Computed values

Compound & Symmetry & Case & Theory & Result \\
\hline
Ta$_3$NbC$_4$ & #221 & - & PET-OMAD-S (machine-learned potential) & heat of formation -0.68 eV per atom \\
In$_4$Se$_3$S & - & V$_{\mathrm{Se}}^{×}$ (site 3 of 6) in a sheet, 32-atom cell & HSE03 & computed largest energy gap near the Fermi level 1.005 eV; computed HOMO-LUMO gap 1.005 eV \\